Crystal; Symmetry; System; Functional; Remark; Result
Al5Ga3N7As; R3m, rhombohedral; -; MACE-MPA-0 (machine-learned potential); -; bulk modulus B 154 GPa
ordered Mg0.5Cd0.5CuO2; Cmmm, orthorhombic; -; EV93; -; electronic density of states near the Fermi level (within about 0.2 eV) 0.406 states/eV per atom
Pd8Zr; I4/mmm, tetragonal; at p = 8 GPa; EAM (force field); -; volume per atom 15 A^3/atom
InB4N5; Imm2, orthorhombic; -; GFN1-xTB (tight binding); "doubtful: it relaxed to a cell whose proportions differ from the given one's by over 8%; without LO-TO splitting"; highest Γ-point phonon frequency 1035 cm⁻¹
SnGe2SeTe2; P-3m1, trigonal; +1% biaxial strain parallel to (11-20); OFR2; -; electronic density of states near the Fermi level (within about 0.2 eV) 0.024 states/eV per atom
Li2PtBr6; Fm-3m; -; DD-RSH-CAM; -; computed electronic band gap 2.8 eV
Ti2Rh; I4/mmm; -; DFT (r2SCAN); -; formation energy per atom -0.7 eV/atom
CuCo; R-3m, rhombohedral; -; DFT (r2SCAN); -; computed electronic band gap 0.0 eV
Co2La2Mg; Cmmm, orthorhombic; under uniaxial strain of +2.4% in the [001] direction; SevenNet-l3i5 (machine-learned potential); doubtful: it relaxed to a cell whose proportions differ from the given one's by over 8%; volume per atom 24 A^3/atom
Au3NbS3Se; R3m; on the lattice of Ag3NbS3Se; DFT (r2SCAN); -; conduction-band effective mass 0.24 m0
SnAlFe6; P4/mmm, tetragonal; -; OFR2; -; "electronic density of states near the Fermi level (within about 0.2 eV) 0.845 states/eV per atom; spin polarisation near the Fermi level -41.37 %; max. atomic spin moment m_s 2.578 μB"
Ga2Co4TaMg; P4/mmm, tetragonal; under uniaxial strain of +2.25% in the [110] direction; revTPSS; -; net spin moment 0.2 μ_B/atom
MgMnW2O8; P2; spins 120° spiral; DFT (PBEsol); -; net spin moment 0.0 μ_B/atom
Lu2MgB6; P6/mmm, hexagonal; P6/mmm-type order, 33% pairs of dissimilar atoms; MACE-MPA-0 (machine-learned potential); -; formation energy per atom -0.5 eV/atom
Mn3AuN; P-4m2; +3% biaxial strain in the (110) plane; SCAN; -; volume per atom 13 A^3/atom
CdCu2SiSe4; I-42m, tetragonal; -; SevenNet-0 (machine-learned potential); without LO-TO splitting; highest Γ-point phonon frequency 378 cm⁻¹